Computed values

Within v2-sregTM, CoPtNiAl in R3m, No. 160 is found to have a density of states within about 0.2 eV of the Fermi level of 0.723 states/eV per atom, a mean Fermi velocity of 3.594 10⁵ m/s, a spin polarisation near the Fermi level of -19.66 % and a largest spin moment on one atom of 1.336 μB.